Simulation summary

clean TiN(100) slab versus an a-Si3N4 slab with mixed termination (4.3 NH2 + 4.3 NH per nm²), initial uptake of (1-ethyl-1,4-cyclohexadiene)(ethylbenzene)ruthenium after the inhibitor acetylacetone (enol) (100 Pa; a full layer wherever it stays), precursor supplied at 10 Pa by transition-state theory on r2SCAN+rVV10 (no better than guessing on published processes) (remark: this method missed its lab check on sticking probabilities; first steps on ideal surfaces, not a film's selectivity; one patch of a glass that a learned potential made; the limits are for a further step that takes 1 s or no time; the slab has a lower form; this approach missed its lab check on selectivity; uptake on Si3N4 is rough; uptake on TiN(100) may be too low) → lower bound of log10 of the TiN(100)-to-Si3N4 uptake-rate ratio at 150 °C -43.5, upper limit of the common logarithm of the ratio of the uptake rate on the (100) surface of TiN to that on Si3N4 at 150 °C -41.2